Simulation summary

Ge$_3$V$_5$(10$\bar{1}$2) slab (space group P6$_3$/mcm, #193) by r2SCAN => specific surface energy 1.71 J m⁻²
Mo$_2$O$_3$ (molybdenum(III) oxide) (space group R$\bar{3}$c, #167) by r2SCAN => phonon mean-free-path at a normalised accumulated thermal conductivity of 0.5 at 300 K (Peierls–Boltzmann equation, r²SCAN) 72.8 nm, 4-phonon to total scattering rate ratio for heat-carrying modes (phonon BTE, r2SCAN, 300 K) 1.0 %
CsCl-type CaCd, spin-orbit: if heavy by r2SCAN => r2SCAN square-wire resistivity ρ (w = 8 nm, T = 300 K, any SOC correction included) 17.5 uOhm cm
Ga$_4$Te$_3$(101) slab (space group Pnnm, #58) by r2SCAN+rVV10 => specific surface energy 0.44 J m⁻²
LiPb$_4$Rh (space group I4/mcm, #140) by r2SCAN+rVV10 => ratio of the second-largest to the largest principal plasma energy 0.78, solar absorptance of a flat surface 35 %, visible light transmittance of a film 10 nm thick 19 %, negative of the ratio of the real to the imaginary part of the permittivity at 1550 nm 0.15, reflectance at 1550 nm 71 %, variation of reflectance R with polarisation at 1550 nm 18 points
Li2CdGeS4 (space group Pmn21), (230) surface by r2SCAN+rVV10 => specific surface energy 0.44 J m⁻²
Ge$_4$Mo$_3$Y$_2$ (space group P2$_1$/c, #14) by r2SCAN => E$_{form}$ -0.56 eV/atom
chalcopyrite As$_2$BeSi by r2SCAN+rVV10 => E$_{form}$ -0.30 eV/atom
pyrite-type magnesium peroxide by r2SCAN => net magnetization 0.00 μ_B/atom
Ir$_5$Pt (space group P4/mmm, #123) by r2SCAN => V/N 14.4 Å^3/atom
Ta$_{11}$W$_5$ (space group Pm, #6) by r2SCAN+rVV10 => shear modulus 67 GPa, Young's modulus E 184 GPa
In$_2$O$_5$Si (space group C2/c, #15) by HSE06, of the electrons alone, at long wavelengths => double refraction 0.032, index of refraction 1.832